trigonal NaAlSe2 [P-3m1, #164]
functional: SevenNet-0+D3(BJ) (machine-learned potential)
Hill-averaged shear modulus GH: 27.84 GPa
Hill Young's modulus EH: 71.47 GPa
c11: 105.7 GPa
c12: 42.22 GPa
c13: 26.75 GPa
c33: 95.46 GPa

orthorhombic Zr3GeO [Cmcm, #63]
functional: SevenNet-l3i5 (machine-learned potential)
Hill-averaged shear modulus GH: 61.28 GPa
Hill Young's modulus EH: 162.1 GPa
Voigt-Reuss-Hill Poisson ratio ν_VRH: 0.323
longitudinal acoustic velocity (polycrystalline average): 5.774 km s⁻¹
polycrystalline shear wave velocity: 2.953 km s⁻¹
Debye temperature from elastic constants: 382.1 K

rhombohedral YCoF6 [R-3, #148]
functional: PET-OMat-S (machine-learned potential)
Hill-averaged shear modulus GH: 20.11 GPa
Hill Young's modulus EH: 44.37 GPa
c11: 48.07 GPa
c12: -16.40 GPa
c13: 17.41 GPa
c33: 60.51 GPa

cubic LiAlC4N4 [P-43m, #215]
functional: WC
Hill-averaged shear modulus GH: 2.88 GPa
Hill Young's modulus EH: 8.33 GPa
c11: 27.16 GPa
c12: 24.19 GPa
c44: 4.48 GPa

monoclinic Pd3Au8 [C2/m, #12]
functional: SevenNet-0 (machine-learned potential)
Hill-averaged shear modulus GH: 21.42 GPa
Hill Young's modulus EH: 61.20 GPa
Voigt-Reuss-Hill Poisson ratio ν_VRH: 0.429
longitudinal acoustic velocity (polycrystalline average): 3.227 km s⁻¹
polycrystalline shear wave velocity: 1.141 km s⁻¹
Debye temperature from elastic constants: 149.0 K

rhombohedral Rb2KCu3Bi2 [R-3m, #166]
functional: MACE-MPA-0 (machine-learned potential)
Hill-averaged shear modulus GH: 6.28 GPa
Hill Young's modulus EH: 17.00 GPa
c11: 30.17 GPa
c12: 13.07 GPa
c13: 13.56 GPa
c33: 34.26 GPa

orthorhombic Sr2ZnPAs [Cmc2_1, #36]
functional: SevenNet-0 (machine-learned potential)
Hill-averaged shear modulus GH: 19.27 GPa
Hill Young's modulus EH: 50.46 GPa
Voigt-Reuss-Hill Poisson ratio ν_VRH: 0.309
longitudinal acoustic velocity (polycrystalline average): 4.051 km s⁻¹
polycrystalline shear wave velocity: 2.128 km s⁻¹
Debye temperature from elastic constants: 236.0 K

tetragonal B2PAs [I-42d, #122]
functional: GFN1-xTB (tight binding)
Hill-averaged shear modulus GH: 131.9 GPa
Hill Young's modulus EH: 309.1 GPa
c11: 293.7 GPa
c12: 88.70 GPa
c13: 88.90 GPa